DFT results

With PBEsol on HSE06 geometries, we obtain for In on Ga's site next to a vacancy of Ga in wurtzite GaN (P63mc) (charge 0, spin 3/2, about Cs symmetry) an integrated spin density summed over all Ga sites of 0.02 electrons, an integrated spin density summed over all In sites of 0.00 electrons and an integrated spin density summed over all N sites of 2.98 electrons. With DFT-HSE06, we obtain for Ge_{Ga}–N_{O} in monoclinic gallium sesquioxide (spin-1/2 center with net charge +1 and roughly C1 symmetry, on the gallium site surrounded by 4 O at 1.84 Å on average and the oxygen site surrounded by 3 Ga at 1.87 Å on average) an integrated spin density summed over all Ga sites of -0.01 electrons, an integrated spin density summed over all Ge sites of 0.00 electrons, an integrated spin density summed over all N sites of 0.87 electrons and an integrated spin density summed over all O sites of 0.15 electrons. With DFT-HSE06, we obtain for W_{Ga} in indium gallium zinc oxide (InGaZnO₄) (P2/m, monoclinic) (Ga and Zn arranged in rows, +1 charge state, total spin 1, symmetry close to Cs) an integrated spin density summed over all Ga sites of 0.03 electrons, an integrated spin density summed over all In sites of 0.02 electrons, an integrated spin density summed over all O sites of 0.45 electrons, an integrated spin density summed over all W sites of 1.49 electrons and an integrated spin density summed over all Zn sites of 0.02 electrons. Calculations on Ga_{Si}–Ga_{Si} in low quartz (silicon(IV) oxide) (defect charge -1, electron spin 1/2, point symmetry ~C1) with DFT-HSE06 yield an integrated spin density summed over all Ga sites of -0.01 electrons, an integrated spin density summed over all O sites of 1.01 electrons and an integrated spin density summed over all Si sites of 0.00 electrons.